Calculated properties

hybrid DFT (HSE06) predicts that carbon substituting for oxygen near the interface of amorphous SiO2 on amorphous InGaZnO4, model 2 (6.6 Å into the amorphous InGaZnO4 from interface 1) (remark: one site in one model; one charge is only metastable; the glass itself may hold the carrier; includes a wider rearrangement of the stack; an unsure charge correction; this method missed its lab check) has a thermodynamic transition level ε(+4/-2) relative to the valence band maximum of amorphous InGaZnO4 of 2.65 eV.

DFT (r2SCAN) gives oxygen vacancy near the a-Al2O3/a-InGaZnO4 interface (1.5 Å into the amorphous InGaZnO4 from interface 1) (remark: one site in one model; one charge is only metastable; the glass itself may hold the carrier; the carrier is trapped on other atoms nearby; the same calculation in HSE06 missed its lab check) a thermodynamic transition level ε(+1/0) relative to the valence band maximum of amorphous InGaZnO4 of 1.66 eV.

TASK gives an O vacancy near the interface of amorphous HfO2 on amorphous InGaZnO4 (1.4 Å into the amorphous InGaZnO4 from interface 1, at a site bonded to 1 Ga + 2 Zn) (remark: one site in one model; one charge is only metastable; the glass itself may hold the carrier; includes a wider rearrangement of the stack; the carrier is trapped on other atoms nearby; not converged with the cell's size; a lower structure may be missing; the same calculation in HSE06 missed its lab check) a thermodynamic transition level ε(+2/+1) relative to the valence band maximum of amorphous InGaZnO4 of 2.75 eV.